Computed values

## platinum (Pt) (Fm-3m), +2.25% biaxial strain in the (111) plane, other dimensions held
r2SCAN meta-GGA results
ρab (phonon-limited, 300 K): 14.28 uOhm cm
phonon-limited resistivity along the c axis at room temperature: 12.90 uOhm cm
total EPC strength λ: 0.852
electronic mean free path ℓ at room temperature: 3.987 nm
experiment: unstrained Pt (Fm-3m): resistivity = 10.5 μΩ cm (bulk value), resistivity = 9.83 μΩ cm (annealed), electron–phonon coupling constant = 0.6 (empirical, from tunnelling, Tc and specific heat)

## Hf1 Mo5 (P4/mmm)
r2SCAN meta-GGA results
ρab (phonon-limited, 300 K): 5.757 uOhm cm
phonon-limited resistivity along the c axis at room temperature: 8.576 uOhm cm
total EPC strength λ: 0.238
electronic mean free path ℓ at room temperature: 16.28 nm

## Ge1 Sb1 Sc1 (P4/nmm)
r2SCAN meta-GGA results
ρab (phonon-limited, 300 K): 24.95 uOhm cm
phonon-limited resistivity along the c axis at room temperature: 94.70 uOhm cm
total EPC strength λ: 0.827
electronic mean free path ℓ at room temperature: 3.909 nm

## La1 Mg1 Pd1 Si2 (I-4m2)
r2SCAN meta-GGA results
ρab (phonon-limited, 300 K): 15.48 uOhm cm
phonon-limited resistivity along the c axis at room temperature: 20.37 uOhm cm
total EPC strength λ: 0.227
electronic mean free path ℓ at room temperature: 13.95 nm

## C1 Sn3 (R-3m)
DFT (PBEsol) results
ρab (phonon-limited, 300 K): 21.55 uOhm cm
phonon-limited resistivity along the c axis at room temperature: 28.74 uOhm cm
total EPC strength λ: 1.260
electronic mean free path ℓ at room temperature: 4.478 nm

## B2 Ni2 Ti1 (I4/mmm)
r2SCAN meta-GGA results
ρab (phonon-limited, 300 K): 22.11 uOhm cm
phonon-limited resistivity along the c axis at room temperature: 9.059 uOhm cm
total EPC strength λ: 0.376
electronic mean free path ℓ at room temperature: 6.896 nm

## SrPdRuGe2 (I-4m2), on the lattice of SrNiRuGe2
DFT (PBEsol) results
ρab (phonon-limited, 300 K): 22.09 uOhm cm
phonon-limited resistivity along the c axis at room temperature: 11.61 uOhm cm
total EPC strength λ: 0.218
electronic mean free path ℓ at room temperature: 12.40 nm

## Cu1 Rh2 Ta1 (P4/mmm)
r2SCAN meta-GGA results
ρab (phonon-limited, 300 K): 9.101 uOhm cm
phonon-limited resistivity along the c axis at room temperature: 9.433 uOhm cm
total EPC strength λ: 0.097
electronic mean free path ℓ at room temperature: 36.88 nm

## N2 Se1 Te1 Zr4 (P-6m2)
r2SCAN meta-GGA results
ρab (phonon-limited, 300 K): 30.54 uOhm cm
phonon-limited resistivity along the c axis at room temperature: 49.65 uOhm cm
total EPC strength λ: 0.585
electronic mean free path ℓ at room temperature: 4.718 nm

## Au1 Pd3 (I4/mmm)
r2SCAN meta-GGA results
ρab (phonon-limited, 300 K): 10.77 uOhm cm
phonon-limited resistivity along the c axis at room temperature: 15.84 uOhm cm
total EPC strength λ: 0.297
electronic mean free path ℓ at room temperature: 11.97 nm

## RuNi3Si8 (Pm-3m), +1.6% biaxial strain in the (001) plane
r2SCAN meta-GGA results
ρab (phonon-limited, 300 K): 14.79 uOhm cm
phonon-limited resistivity along the c axis at room temperature: 17.43 uOhm cm
total EPC strength λ: 0.289
electronic mean free path ℓ at room temperature: 13.89 nm

## Cu1 Ta1 Ti1 (P4/nmm), on the lattice of TiWCu
r2SCAN meta-GGA results
ρab (phonon-limited, 300 K): 17.25 uOhm cm
phonon-limited resistivity along the c axis at room temperature: 53.78 uOhm cm
total EPC strength λ: 0.621
electronic mean free path ℓ at room temperature: 3.612 nm

## Ag1 Sn1 Y1 (P-6m2)
DFT (PBEsol) results
remark: doubtful
ρab (phonon-limited, 300 K): 31.28 uOhm cm
phonon-limited resistivity along the c axis at room temperature: 117.1 uOhm cm
total EPC strength λ: 0.180
electronic mean free path ℓ at room temperature: 17.72 nm

## In1 Pd5 (P-62m), on the lattice of Ag5In
DFT (PBEsol) results
ρab (phonon-limited, 300 K): 16.71 uOhm cm
phonon-limited resistivity along the c axis at room temperature: 25.64 uOhm cm
total EPC strength λ: 0.307
electronic mean free path ℓ at room temperature: 10.30 nm

## TiAgIn (P63/mmc)
r2SCAN meta-GGA results
remark: doubtful: a missing or small moment may come from starting with too little spin, or none
ρab (phonon-limited, 300 K): 95.68 uOhm cm
phonon-limited resistivity along the c axis at room temperature: 19.92 uOhm cm

## ZrSi2 (P6222)
r2SCAN meta-GGA results
ρab (phonon-limited, 300 K): 23.36 uOhm cm
phonon-limited resistivity along the c axis at room temperature: 32.63 uOhm cm
total EPC strength λ: 0.534
electronic mean free path ℓ at room temperature: 5.658 nm
experiment: ZrSi2 (phase not stated): resistivity = 35 μΩ cm (single crystal, high-purity bulk)

## Nb1 Pt1 Ru2 (P4/mmm)
r2SCAN meta-GGA results
ρab (phonon-limited, 300 K): 10.97 uOhm cm
phonon-limited resistivity along the c axis at room temperature: 12.96 uOhm cm
total EPC strength λ: 0.407
electronic mean free path ℓ at room temperature: 9.604 nm

## Ti6ZnTe2 (P-62m)
r2SCAN meta-GGA results
remark: doubtful
ρab (phonon-limited, 300 K): 209.1 uOhm cm
phonon-limited resistivity along the c axis at room temperature: 87.29 uOhm cm
total EPC strength λ: 0.317
electronic mean free path ℓ at room temperature: 3.546 nm

## NiAu3 (P4/mmm)
r2SCAN meta-GGA results
ρab (phonon-limited, 300 K): 3.524 uOhm cm
phonon-limited resistivity along the c axis at room temperature: 3.265 uOhm cm
total EPC strength λ: 0.108
electronic mean free path ℓ at room temperature: 30.85 nm

## Ca2 La2 Rh1 (P4/mmm)
r2SCAN meta-GGA results
ρab (phonon-limited, 300 K): 70.11 uOhm cm
phonon-limited resistivity along the c axis at room temperature: 67.89 uOhm cm
total EPC strength λ: 0.494
electronic mean free path ℓ at room temperature: 3.978 nm

## Mg1 Si2 Sr1 Zn1 (I-4m2)
r2SCAN meta-GGA results
ρab (phonon-limited, 300 K): 44.52 uOhm cm
phonon-limited resistivity along the c axis at room temperature: 40.77 uOhm cm
total EPC strength λ: 0.254
electronic mean free path ℓ at room temperature: 10.43 nm

## Rh3 Zn1 (P6₃/mmc)
DFT (PBEsol) results
ρab (phonon-limited, 300 K): 29.29 uOhm cm
phonon-limited resistivity along the c axis at room temperature: 61.16 uOhm cm
total EPC strength λ: 0.571
electronic mean free path ℓ at room temperature: 3.407 nm

## N2 W3 (R-3c)
r2SCAN meta-GGA results
ρab (phonon-limited, 300 K): 87.14 uOhm cm
phonon-limited resistivity along the c axis at room temperature: 114.9 uOhm cm
total EPC strength λ: 1.334
electronic mean free path ℓ at room temperature: 1.807 nm

## Ag1 Al8 Cu1 W2 (P312)
r2SCAN meta-GGA results
ρab (phonon-limited, 300 K): 126.0 uOhm cm
phonon-limited resistivity along the c axis at room temperature: 132.3 uOhm cm
total EPC strength λ: 0.921
electronic mean free path ℓ at room temperature: 1.923 nm